First-principles data

Formula; Symmetry; System; Functional; Remark; Result
O-site Sn in free-standing SnO single layer; -; -; hybrid DFT (HSE06); "the same atoms are lower as another defect; depends on the cell's size; not checked against measurements"; "formation energy when neutral (from α-Sn and O2 gas) 5.45 eV; E^f(q = 0) at the Sn-rich limit 3.10 eV; E^f(q = 0) at the O-rich limit 7.80 eV"
freestanding HfO2 membrane with (112) faces and 8 cation layers, derived from the tetragonal P42/nmc polymorph; -; indexed with a = 3.6 Å, b = 3.6 Å, c = 5.2 Å, 3 × (O → NH) per 36 Å² on each surface; r2SCAN+rVV10; "the same calculation in HSE06 missed its lab check; sensitive to the arrangement of H; the k-mesh can miss a band edge"; ionization energy (IE) from the bulk VBM to the mean vacuum level of the two faces 5.51 eV
gas-phase dissociation BH(NMe2)⁺ → B(NMe2) + H⁺; -; -; ωB97M-V//ωB97X-D3(BJ); not checked against measurements; energy change on dissociation at 0 K 10.07 eV
gaseous Ir(thd)(CO)2; -; thd: 2,2,6,6-tetramethyl-3,5-heptanedionato; PBE0-D3(BJ); -; "permanent electric dipole moment 4.60 D; HOMO level -6.81 eV; theoretical E_LUMO − E_HOMO 5.16 eV; vibrational zero-point energy 791.3 kJ/mol; standard molar entropy at 298 K 606 J/(mol K); harmonic wavenumber of the strongest infrared band 2096 1/cm"
the gas-phase ligand exchange SiH(CH3)3 + Zn(C2H5)2 → SiH(CH2CH3)(CH3)2 + Zn(C2H5)(CH3); -; -; ωB97X-D3(BJ); -; "length of the new silicon–carbon bond in the first reaction product 1.88 angstrom; Mayer's bond order for the new silicon-carbon bond in the first-listed product 1.06; q_Si (Hirshfeld, product 1) 0.35 e; Zn–C internuclear separation for the new bond in the second-listed product 1.94 angstrom; Mayer bond order between the newly bonded Zn and C atoms in the second product 1.01; partial atomic charge of zinc in the second product (Hirshfeld method) 0.48 e"
thermal ALD of NiSi on Ni/Si-terminated NiSi(111) from Ni(PF3)4, then SiH4; -; doses: 10 Pa for 2 s then 100 Pa for 10 s, with 5 s purges; a mean-field microkinetic model on r2SCAN+rVV10//rev-vdW-DF2 (worse than guessing on published processes); "this model missed its lab check; no growth of NiSi; that may be false, as this functional puts deposition too far uphill; not yet steady"; "net Ni GPC at 100 °C 0.00 atoms/nm²; net Si GPC at 100 °C 0.00 atoms/nm²"
OH-terminated α-cristobalite SiO2(101) bearing 4.9 single Si–OH groups per square nanometer; -; "surface Si atom (bonded to 3 O, and to O of the adsorbate; 1.9 Å below the adsorbate-free surface's top heavy atom) beside reacted butanal (turned into C4H9O2 (with OH from the slab, on Si)), 0.61 nm⁻² coverage"; r2SCAN ΔSCF on r2SCAN+rVV10 geometries; "its lab check passed, but had no case like this; other products may be lower"; "silicon 2p3/2 ionisation energy referred to the adsorbate-free surface's vacuum level after calibration against a single measured line 108.43 eV; Si 2p3/2 binding energy shift relative to the substrate peak -0.22 eV; initial-state part of BE(Si 2p3/2) − BE(substrate Si 2p3/2) -0.15 eV; final-state relaxation term in BE(Si 2p3/2) − BE(substrate Si 2p3/2) -0.07 eV"
bare Cu(100) following oxygen adsorption, 3.9 × 10¹⁴ cm⁻² O added; -; reaction O(g) → O(surface), 1.01 nm² surface cell; rev-vdW-DF2//r2SCAN+rVV10; r2SCAN+rVV10 missed its lab check; mean reaction energy between zero coverage and this coverage -5.13 eV
the reaction cyclo[CH(O)CHCH2CH2CHCH]* + O* → cyclo[CH(O)CHCH2CHCHCH]* + OH* on Ir(111); -; -; harmonic transition-state theory on optB88-vdW//rev-vdW-DF2; "the same calculation in rev-vdW-DF2 missed its lab check on barriers; a lower path, on which other bonds change too, may exist"; "lg(kf/s⁻¹) at 200 °C, site-normalised, unit coverages 1.7; lg(kf/s⁻¹) at 300 °C, site-normalised, unit coverages 3.7; lg(kf/s⁻¹) at 400 °C, site-normalised, unit coverages 5.2; lg(k_rev/s⁻¹) at 300 °C, site-normalised, unit coverages 0.1"
gas-phase protolysis Mo(N(CH3)2)4 + CH3OH → Mo(N(CH3)2)3(CH3O) + HN(CH3)2; -; -; ωB97X-D3(BJ); -; "ΔSr(T = 298 K, P = 1 bar) 27.2 J/(mol K); zero-point energy difference (products minus reactants) 3.3 kJ/mol"
gaseous PtOBr; -; name: bromooxoplatinum; ωB97M-V//ωB97X-D3(BJ); "a ground state's spin is unsure; spin-contaminated"; relative electronic energy of the quartet state (doublet = 0) -0.02 eV
an O vacancy with added 2 F near the interface of amorphous SiO2 on amorphous InGaZnO4; -; 3.3 Å into the amorphous InGaZnO4 from interface 1; DFT (r2SCAN); "one site in one model; includes a wider rearrangement of the stack; a lower structure may be missing; not checked against measurements"; "BE (positive if bound) vs. 2 separate interstitial F 5.1 Å into a-InGaZnO4, EF set at the a-InGaZnO4 VBM -0.23 eV; BE (positive if bound) vs. 2 separate interstitial F 5.1 Å into a-InGaZnO4, EF at the a-InGaZnO4 gap centre 1.83 eV; Eb (positive = bound) vs. 2 isolated interstitial F atoms 5.1 Å into a-InGaZnO4, EF at the CBM of a-InGaZnO4 1.83 eV"
amorphous In-Ga-Zn-O (In:Ga:Zn = 1:3:2); -; "O atom (bonded to 2 Ga and 2 Zn; 2.07 Å from the defect) at interstitial H (charge +1; as a hydroxyl; nearest metals Zn at 2.4 Å, Zn at 2.5 Å, Ga at 2.6 Å, Zn at 2.7 Å and In at 2.7 Å)"; LAK on r2SCAN geometries; "such values missed their lab check; a learned potential made the glass"; ¹⁷O quadrupolar coupling constant C_Q 3.02 MHz
alpha-Al2O3; No. 167; (H(i) + Mg(Al)) complex, charge -1, spin 1/2, about C3 symmetry, nucleus: Al with 6 O at 1.86 to 1.98 Å, 2.77 Å from the atom with the most spin, mean of 3 alike; PBEsol on HSE06 geometries; this charge is never the stable one; "quadrupole coupling constant CQ(²⁷Al) -3.73 MHz; Voronoi spin population of the atom 0.000 electrons"
CH3CH2OH* → CH2CH2OH* + H* on EtCp-precovered Ru(0001) (1.9 EtCp/nm²); -; surface cell area 1.59 nm²; harmonic transition-state theory on optB88-vdW//rev-vdW-DF2; the same calculation in rev-vdW-DF2 missed its lab check on clean surfaces' barriers; "lg(k_fwd/s⁻¹) at 200 °C 2.9; lg(k_fwd/s⁻¹) at 300 °C 4.5; lg(k_fwd/s⁻¹) at 400 °C 5.7; lg(k_rev/s⁻¹) at 300 °C, site-normalised, unit coverages 3.6"
Mo_1 on monolayer MoSe2; -; -; HSE06+D3(BJ)//r2SCAN+rVV10; "the same calculation in r2SCAN+rVV10 missed its lab check on metal adatoms; functionals disagree on its spin"; Eb of the adatom relative to the free atom (negative = bound) -1.256 eV
W(CO)4 + C2H4 dissociation channel of the isolated W(C2H4)(CO)4 molecule; -; -; PBE0-D3(BJ)//ωB97X-D3(BJ); not checked against measurements; bond cleavage energy at 0 K 1.81 eV
SiH3(NMe2) adsorbed on Si(110), with one H on each top Si atom; -; molecular adsorption, coverage 0.80 nm⁻²; RPBE-D3//r2SCAN+rVV10; not checked against measurements; adsorption energy, negative when adsorption is favourable -0.35 eV
Re; No. 194; coherent twin boundary on (10-11); PBEsol on r2SCAN geometries; not checked against measurements; fault energy per unit area 405 mJ/m²
cubic InP; No. 216; point defect B(P), q = -2, without phonon-carrier scattering; r2SCAN + T-matrix and Boltzmann transport; "this method missed its lab check on dopants that give free carriers; the defect's scattering is probably a little low"; "number density of defects degrading the 300 K lattice thermal conductivity by 10% 1.2e+19 per cm³; number density of defects degrading the 300 K lattice thermal conductivity by 50% 2e+20 per cm³"
SiClF3(ads) → SiF3(ads) + Cl(ads) on Si-terminated IrSi(011) (axes b < a < c); -; -; rev-vdW-DF2; this method missed its lab check; "barrier height from the adsorbed reactant to the transition state 0.58 eV; transition-state energy referenced to the vapor-phase reactant 0.27 eV"
InF3(01-12) surface; -; top In atom (originally bonded to 6 F) carrying 3 NMe2 (the surface has 3 F fewer), 1.17 nm² surface cell; r2SCAN+rVV10; a state may be metastable; "In Bader charge 1.85 e; combined Bader charge of the ligands -1.20 e; Δz of the In atom (positive outward) 1.93 angstrom; smallest bond length linking the indium atom to the surface 2.22 angstrom; remaining surface coordination of the In atom, ligands excluded 1"
TaN; No. 187; WC structure, uniaxial tensile stress along [2-1-10] superimposed on a constant 4 GPa hydrostatic pressure, stress and strain measured from the pressurized state; DFT (r2SCAN); -; "strain perpendicular to both the pulling direction and [0001] at 1% axial extension -0.3 %; strain perpendicular to both the pulling direction and [0001] at 2.5% axial extension -0.7 %; strain perpendicular to both the pulling direction and [0001] at 5% axial extension -1.3 %; strain perpendicular to both the pulling direction and [0001] at 7.5% axial extension -2.0 %; strain perpendicular to both the pulling direction and [0001] at 10% axial extension -2.7 %; strain perpendicular to both the pulling direction and [0001] at 12.5% axial extension -3.2 %"
4H-SiC; -; Vac(Si)-mediated Bi(Si) diffusion, path: the lowest for long-range travel within one plane, charge -2; DFT (PBEsol); not checked against measurements; Em 3.68 eV